Simulation summary

crystal, space group, system, functional, isotropic ¹³C hyperfine coupling constant [MHz], dipolar ¹³C hyperfine coupling constant T (A∥ = a_iso + 2T) [MHz], spin-up minus spin-down electron count in the atom's Voronoi cell [electrons], p-orbital spin population in the atom's PAW sphere [electrons]
3C-SiC, #216, "Cr_Si defect, 3C polytype, charge +1, spin 1/2, about D2d symmetry, nucleus: C with 4 Si at 1.88 to 1.89 Å, 3.62 Å from the atom with the most spin, mean of 4 alike", HSE06, -1.00, 0.15, -0.003, -0.002